Simulation summary

Compound & Space group & Theory & Effective density of valence states at 300 K [per cm³] & Distance to the next valence band of its spin [eV] & Distance to the valence top of the other spin [eV] \\
\hline
CrLi₄Mn₃O₁₆P₄ & Pm & r2SCAN+U & 2.7e+20 & 0.72 & 1.71 \\
Cl₆CsLiV & P312 & r2SCAN+U+rVV10 & 5.5e+20 & 0.41 & 0.50 \\